DFT results

| Formula | Symmetry | System | experiment | Functional | Remark | Result |
|---|---|---|---|---|---|---|
| ordered Hf0.4Zr0.6C | R-3m, #166 | - | - | PET-OMat-S (machine-learned potential) | - | elastic stiffness coefficient c44 169.3 GPa; isotropic Poisson ratio (VRH) 0.210; polycrystalline longitudinal sound velocity 7.018 km s⁻¹; transverse wave speed cT in a polycrystalline solid 4.251 km s⁻¹; Debye temperature ΘD from the average sound velocity 597.3 K |
| As1 F1 Mg1 Zn1 | P-6m2, #187 | - | - | PET-MAD-S 1.6+D3(BJ) (machine-learned potential) | without LO-TO splitting | highest-frequency Γ mode without LO–TO splitting 355 cm^-1 |
| B1 Fe1 Ni1 | Ima2, #46 | - | - | LDA (VWN) | - | calculated band gap Eg 0.0 eV |
| La1 Na1 O6 Ru2 | I-42m, #121 | - | - | RPBE | doubtful: it includes the strain energy of another functional's geometry | formation energy -1.5 eV/atom |
| Al4Hf3C6 | R-3m | -1.5% biaxial strain in the (0001) plane | - | PET-OMAD-S (machine-learned potential) | - | cell volume per atom 12 Å^3/atom |
| ordered In0.5Ga0.5Bi | R3m, #160 | - | - | PBE | - | mass per unit volume 6.784 g/cc; nearest-neighbor distance averaged over all atoms 2.839 angstrom; lattice constant a 4.701 angstrom; cell parameter along the c axis 23.11 angstrom; mean Bi-site bond distance (CN = 4) 2.884 angstrom |
| ordered W0.5Mo0.5O3 | P4cc, #103 | - | - | r2SCAN | doubtful | me* 0.29 mₑ |
| O9 Sn1 Sr3 Ti2 | P-3m1, #164 | - | - | MACE-MPA-0 (machine-learned potential) | without LO-TO splitting | highest-frequency Γ mode without LO–TO splitting 784 cm^-1 |
| ordered W0.25Mo0.75Se0.25Te1.75 | P3m1, #156 | +3% strain along [11-20], no Poisson relaxation | - | rev-vdW-DF2 | - | calculated Eg^dir 0.538 eV |
| C1 Hf1 N1 Zr1 | P-6m2, #187 | ε_biax = -3% in the (0001) plane | - | MACE-MPA-0 (machine-learned potential) | - | strain energy per atom 40.94 meV/atom; mean in-plane stress σ∥ (positive = tensile) -18.03 GPa |
| Ba1 Bi1 Na1 O6 Ti1 | F-43m, #216 | - | - | MACE-MPA-0 (machine-learned potential) | without LO-TO splitting | highest-frequency Γ mode without LO–TO splitting 708 cm^-1 |
| ordered Cd0.5Zn0.5O | R3m, #160 | - | - | PET-OMat-S (machine-learned potential) | - | cell volume per atom 15 Å^3/atom |
| TiVO4 | I-4m2 | - | - | PBE | - | electronic DOS in a window of about ±0.2 eV centered on the Fermi energy 0.500 states/eV per atom; DOS spin polarization near EF 94.13 %; highest spin magnetic moment among all atomic sites 0.949 Bohr magnetons |
| ordered GaTe0.5Se0.375S0.125 | P3m1, #156 | - | - | PET-OMat-S+D3(BJ) (machine-learned potential) | - | formation energy -0.4 eV/atom |
| C1 Cu4 S6 Si1 | C2, #5 | - | - | PET-OMat-S+D3(BJ) (machine-learned potential) | - | Hill shear modulus 20.25 GPa; Young's modulus (Voigt–Reuss–Hill average) 54.75 GPa; isotropic Poisson ratio (VRH) 0.352; polycrystalline longitudinal sound velocity 4.765 km s⁻¹; transverse wave speed cT in a polycrystalline solid 2.280 km s⁻¹; Debye temperature ΘD from the average sound velocity 295.2 K |
| S | P3221, #154 | - | S (octahedral (orthorhombic), Fddd): density 2.07 g/cm³ (273 K) | PBE+D3(BJ) | - | lattice constant a 4.270 angstrom; cell parameter along the c axis 4.433 angstrom; mass per unit volume 2.282 g/cc; nearest-neighbor distance averaged over all atoms 2.088 angstrom; shortest S–X distance (X any atom) 2.088 angstrom |